{"formula": "H-terminated Si(001)-(2×1) under −1.5% biaxial strain", "case": "neutral Te atom on Si's site, 2.29 nm² simulation cell", "xc": "r2SCAN+rVV10", "remark": "this method missed its lab check", "E_seg (layer 9 → layer 1), with that site's H released as ½ H2(g), negative if favorable [eV]": -1.63}